Simulation summary

[DFT (r2SCAN)] HfTaN in P3m1: bulk modulus = 245 GPa
[r²SCAN's bands fitted to HSE06's (with spin-orbit coupling)] Sr3P4 in Fdd2, temperature: 900, bands: hse06, carriers: holes, doping: 19: band gap of the bands used, in HSE06 with spin-orbit coupling = 1.52 eV